Simulation summary

At the rev-vdW-DF2 level, the BHCl/Ir(111) adsorption system shows a sum of net atomic Bader charges over the adsorbate of 0.06 e, an adsorption-induced work function change at a coverage of one adsorbate per 1.03 nm² of -0.09 eV and a top harmonic vibrational frequency of the adsorbed species of 2502 1/cm. According to r²SCAN+rVV10, CH2 adsorbed on the clean Ru(0001) surface (coverage 0.99 per nm², intact) has an adsorbate charge state from Bader charge analysis (net charge, electron gain negative) of -0.49 e, a Φ(with adsorbate) − Φ(without adsorbate) of -0.24 eV and a magnitude of the net Hirshfeld spin moment on the adsorbate of 0.00 μ_B. At the rev-vdW-DF2 level, Si-terminated TiSi(210) (lattice constants b < c < a) with adsorbed SiH2CH3 shows a sum of net atomic Bader charges over the adsorbate of -0.37 e, an adsorption-induced work function change at a coverage of one adsorbate per 0.97 nm² of -0.55 eV and a top harmonic vibrational frequency of the adsorbed species of 3037 1/cm. According to rev-vdW-DF2, the SiHCl2/Mo(111) adsorption system (remark: some starts fell apart, so it may be short-lived) has a sum of net atomic Bader charges over the adsorbate of -0.61 e, an adsorption-induced work function change at a coverage of one adsorbate per 1.2 nm² of 0.10 eV and a top harmonic vibrational frequency of the adsorbed species of 1588 1/cm. At the r²SCAN+rVV10 level, Nb(NtBu)(NEt2)3 adsorbed on α-cristobalite SiO2(101) with 4.9 single silanols per nm² (coverage 0.61 per nm², intact) (remark: at best metastable, as a reacted form is lower in r2SCAN+rVV10) shows an adsorbate charge state from Bader charge analysis (net charge, electron gain negative) of 0.13 e and a ΔE_vac on adsorption of -0.57 eV. According to rev-vdW-DF2, atomic H adsorbed on Al-terminated θ-CuAl2(001) precovered with 5.5 Cl per nm² (1.46 nm² cell) has a sum of net atomic Bader charges over the adsorbate of -0.83 e, a change in surface work function after adsorption of 0.01 eV and a top harmonic vibrational frequency of the adsorbed species of 1607 1/cm. According to rev-vdW-DF2, the CC(O)CHC(C)O/Rh(211) adsorption system has a sum of net atomic Bader charges over the adsorbate of -1.28 e, an adsorption-induced work function change at a coverage of one adsorbate per 1.07 nm² of 0.21 eV and a top harmonic vibrational frequency of the adsorbed species of 3069 1/cm. At the r²SCAN+rVV10 level, CO adsorbed on an amorphous HfO2 surface carrying 6.7 F per nm² (coverage 0.84 per nm², intact) (remark: one small patch, and a learned potential made the glass; the surface is metastable, as it has a lower form) shows an adsorbate charge state from Bader charge analysis (net charge, electron gain negative) of 0.06 e and a ΔE_vac on adsorption of -0.21 eV. At the r²SCAN+rVV10 level, AlMe3 adsorbed on Ge(100)-(2×1), with one SH and one H on each dimer, and every SH on the same side of the row (coverage 0.78 per nm², intact) (remark: at best metastable, as a reacted form is lower in r2SCAN+rVV10) shows an adsorbate charge state from Bader charge analysis (net charge, electron gain negative) of 0.00 e and a ΔE_vac on adsorption of 0.40 eV. At the r²SCAN+rVV10 level, AlMeCl2 adsorbed on fluorinated α-Al2O3(0001), with 15.3 bridging F per nm² (coverage 0.73 per nm², intact) shows an adsorbate charge state from Bader charge analysis (net charge, electron gain negative) of 0.04 e and a ΔE_vac on adsorption of 0.19 eV. At the rev-vdW-DF2 level, cobalt–CH3CH(CH3)NCHCNCH(CH3)CH3 fragment on the Si-terminated CoSi2(111) surface shows a sum of net atomic Bader charges over the adsorbate of -1.24 e, an adsorption-induced work function change at a coverage of one adsorbate per 1.49 nm² of -1.21 eV and a top harmonic vibrational frequency of the adsorbed species of 3041 1/cm. According to rev-vdW-DF2, the Mo2N(001) slab (β phase, Mo/N termination) with Mo(NH2)F adsorbed has a sum of net atomic Bader charges over the adsorbate of -0.54 e, an adsorption-induced work function change at a coverage of one adsorbate per 1.08 nm² of -0.34 eV and a top harmonic vibrational frequency of the adsorbed species of 3401 1/cm. At the rev-vdW-DF2 level, CH2CHCH* on Al/Ni-terminated NiAl(110) shows a sum of net atomic Bader charges over the adsorbate of -1.40 e, an adsorption-induced work function change at a coverage of one adsorbate per 0.94 nm² of -0.48 eV and a top harmonic vibrational frequency of the adsorbed species of 3010 1/cm. According to r²SCAN+rVV10, bare m-ZrO2(-111) with adsorbed WCl6 (coverage 0.75 per nm², intact) (remark: at best metastable, as a reacted form is lower in r2SCAN+rVV10; a bond of the surface opens) has an adsorbate charge state from Bader charge analysis (net charge, electron gain negative) of -0.35 e and a ΔE_vac on adsorption of 0.57 eV. According to rev-vdW-DF2, Ti(CH3NCH2)(N(CH3)2) adsorbed on Si-terminated C49-TiSi2(021) (axes a < c < b) has a sum of net atomic Bader charges over the adsorbate of -0.41 e, an adsorption-induced work function change at a coverage of one adsorbate per 1.36 nm² of -0.97 eV and a top harmonic vibrational frequency of the adsorbed species of 3003 1/cm. At the r²SCAN+rVV10 level, the β-Si3N4(0001) surface bearing 6.0 OH and 6.0 NH per nm², with adsorbed XeF2 (coverage 0.67 per nm², intact) (remark: the surface is metastable, as it has a lower form; at best metastable, as a reacted form is lower in r2SCAN+rVV10) shows an adsorbate charge state from Bader charge analysis (net charge, electron gain negative) of 0.00 e and a ΔE_vac on adsorption of -0.11 eV. According to r²SCAN+rVV10, SiH2Cl2 adsorbed on a bare TiN(100) slab (coverage 0.86 per nm², intact) (remark: at best metastable, as a reacted form is lower in r2SCAN+rVV10) has an adsorbate charge state from Bader charge analysis (net charge, electron gain negative) of -0.02 e and a Φ(with adsorbate) − Φ(without adsorbate) of 0.68 eV. At the rev-vdW-DF2 level, TaH2Cp2 adsorbed on Si-terminated TaSi2(10-12) shows a sum of net atomic Bader charges over the adsorbate of 0.23 e, an adsorption-induced work function change at a coverage of one adsorbate per 2.04 nm² of -1.24 eV and a top harmonic vibrational frequency of the adsorbed species of 3165 1/cm. At the r²SCAN+rVV10 level, EtCOOH adsorbed on bare W(110) (coverage 0.88 per nm², intact) shows an adsorbate charge state from Bader charge analysis (net charge, electron gain negative) of -1.08 e and a Φ(with adsorbate) − Φ(without adsorbate) of -0.75 eV. According to r²SCAN+rVV10, Si(OEt)4 adsorbed on bare MgO(100) (coverage 0.71 per nm², intact) has an adsorbate charge state from Bader charge analysis (net charge, electron gain negative) of -0.17 e and a ΔE_vac on adsorption of -0.32 eV. According to r²SCAN+rVV10, CO adsorbed on a bare InP(110) slab (coverage 0.68 per nm², intact) has an adsorbate charge state from Bader charge analysis (net charge, electron gain negative) of 0.00 e and a ΔE_vac on adsorption of -0.17 eV. According to rev-vdW-DF2, CH3NC* on Co/Si-terminated CoSi(100) has a sum of net atomic Bader charges over the adsorbate of -0.07 e, an adsorption-induced work function change at a coverage of one adsorbate per 1.17 nm² of -0.96 eV and a top harmonic vibrational frequency of the adsorbed species of 3007 1/cm. At the r²SCAN+rVV10 level, BuPO3H2 adsorbed on Si0.5Ge0.5(100)-(2×1), with one H on each dimer atom (coverage 0.41 per nm², intact) (remark: one random arrangement of the alloy; at best metastable, as a reacted form is lower in r2SCAN+rVV10) shows an adsorbate charge state from Bader charge analysis (net charge, electron gain negative) of -0.05 e and a ΔE_vac on adsorption of -0.15 eV. According to r²SCAN+rVV10, TaF5 adsorbed on bare cubic TaN(100), distorted (coverage 0.65 per nm², intact) (remark: distant slab atoms move, so it may depend on the cell's size; the thin slab distorts; the surface is metastable, as it has a lower form) has an adsorbate charge state from Bader charge analysis (net charge, electron gain negative) of -1.09 e and a Φ(with adsorbate) − Φ(without adsorbate) of 0.91 eV. According to r²SCAN+rVV10, XeF2/r-SnO2(110) (clean) (coverage 0.78 per nm², intact) (remark: at best metastable, as a reacted form is lower in r2SCAN+rVV10) has an adsorbate charge state from Bader charge analysis (net charge, electron gain negative) of 0.04 e and a ΔE_vac on adsorption of -0.66 eV. According to rev-vdW-DF2, Al(C2H5)3 adsorbed on Al/Sc-terminated Al3Sc(111) precovered with 10.3 Sc per nm² (1.16 nm² cell) (remark: the surface itself rearranges) has a sum of net atomic Bader charges over the adsorbate of -1.90 e, a change in surface work function after adsorption of -0.85 eV and a top harmonic vibrational frequency of the adsorbed species of 3006 1/cm. At the rev-vdW-DF2 level, AlH(iPr-amd) adsorbed on Al/Co-terminated CoAl(110) (iPr-amd: N,N'-diisopropylacetamidinate) shows a sum of net atomic Bader charges over the adsorbate of 0.68 e, an adsorption-induced work function change at a coverage of one adsorbate per 1.6 nm² of -1.15 eV and a top harmonic vibrational frequency of the adsorbed species of 3066 1/cm. At the r²SCAN+rVV10 level, GaMe3 adsorbed on bare Cu2O(111) (coverage 0.81 per nm², intact) (remark: partly dissociated, with a bond stretched by over 18%; at best metastable, as a reacted form is lower in r2SCAN+rVV10) shows an adsorbate charge state from Bader charge analysis (net charge, electron gain negative) of 0.20 e and a ΔE_vac on adsorption of -0.30 eV. According to r²SCAN+rVV10, NiCp2 adsorbed on a free monolayer of MoS2 (coverage 0.72 per nm², intact) has an adsorbate charge state from Bader charge analysis (net charge, electron gain negative) of 0.10 e, a ΔE_vac on adsorption of -0.44 eV and a magnitude of the net Hirshfeld spin moment on the adsorbate of 1.88 μ_B. According to r²SCAN+rVV10, B(OMe)3 adsorbed on bare Cu(111) (coverage 1.14 per nm², intact) has an adsorbate charge state from Bader charge analysis (net charge, electron gain negative) of -0.07 e and a Φ(with adsorbate) − Φ(without adsorbate) of -0.88 eV. At the rev-vdW-DF2 level, AlH(N(CH3)3) adsorbed on Pt(111) (remark: a pose with a barely broken bond is lower; some starts fell apart, so it may be short-lived) shows a sum of net atomic Bader charges over the adsorbate of 1.50 e, an adsorption-induced work function change at a coverage of one adsorbate per 1.29 nm² of -1.54 eV and a top harmonic vibrational frequency of the adsorbed species of 3047 1/cm. At the r²SCAN+rVV10 level, HfCp2Me2 adsorbed on bare monoclinic WO3(001) (coverage 0.92 per nm², intact) (remark: at best metastable, as a reacted form is lower in r2SCAN+rVV10) shows an adsorbate charge state from Bader charge analysis (net charge, electron gain negative) of 0.16 e and a ΔE_vac on adsorption of -1.07 eV.